Calculated properties

r2SCAN+rVV10 with HSE06 band edges gives the La_Sr defect in SrIn2Se4 [#70] (under growth conditions most conducive to the defect, on the 8a site at (0.12, 0.12, 0.12)) (remark: further charges may be stable) an E_form (EF at midgap) of -0.14 eV.
r²SCAN gives the V_Ta[0] defect in L12 TaIr3 [#221] (at the Ta-rich extreme) a defect formation enthalpy ΔHf of 5.1 eV.
HSE predicts that a TiSi2O6(110) slab [#15] (top layer O, then TiO, from the bulk band edges) has an electron affinity (EA) of 3.5 eV.
HSE gives an Ag3FeF8(010) slab [#1] (top layer 2 F, then 2 Ag, from the bulk band edges) an E_vac − E_VBM of 7.3 eV.
r2SCAN+rVV10 predicts that a Ba2SmInSe5(010) slab [#36] (top layer Se, then InSe, from the bulk band edges) (remark: 4f levels left out) has an E_vac − E_VBM of 6.1 eV.
r²SCAN predicts that a CrFe2Rh(101) slab [#139] (top layer half a plane of Cr, then Fe) has a surface energy of 2.3 J/m2.
r²SCAN predicts that the (0001) surface of kagome FeSn [P6/mmm] (ending in half a plane of Sn over Fe3Sn) has an outward shift δz of outer Sn atoms with respect to mid-slab of 0.02 angstrom.
r²SCAN predicts that a random alloy of V0.75Ta0.25B2 [P6/mmm] has a formation energy per atom of -0.7 eV/atom.
r²SCAN predicts that an AgAl(SO4)2(001) slab [#12] (top layer half a plane of Ag, then O) has a surface LUMO depth below the bulk conduction band minimum of 0.99 eV and a mean tensile surface stress (τ11 + τ22)/2 of -0.2 N/m.
r2SCAN+rVV10 gives the (100) surface of Al2SeS2 [I41md] (ending in Al over half a plane of S and Al2Se2S2) a position of filled surface states above the valence band edge of 0.11 eV, a surface LUMO depth below the bulk conduction band minimum of 0.27 eV and a mean tensile surface stress (τ11 + τ22)/2 of 0.4 N/m.
r2SCAN+rVV10 predicts that an Y6AsP2Te3(131) slab [#12] (top layer 3 Y, then AsP2Te3) has a mean tensile surface stress (τ11 + τ22)/2 of 1.3 N/m.
r²SCAN gives a neutral Sr vacancy in SrRuO4 [I41/a] (Sr-rich) an energy of formation with atoms fixed at their unrelaxed positions of 8.48 eV.